1. Si(110) surface with each topmost Si atom bonded to one H atom, etch step (*Si)(*SiH)2SiCl + HCl(g) → (*SiH)2SiCl2 + *SiH (HCl breaking the Si-Si back bond), computational cell spanning 1.25 nm² in the surface plane: r2SCAN+rVV10 equilibrium length of the product's new Si-Cl bond 2.07 angstrom, equilibrium length of the product's new Si-H bond 1.49 angstrom